First-principles data

- WSO₂ [Cmmm]: HSE12s+SOC (remark: doubtful: the cell and its end members may not have kept one structure) energy of mixing from WO3 and WS3 in the P6/mmm structure 307.6 meV/atom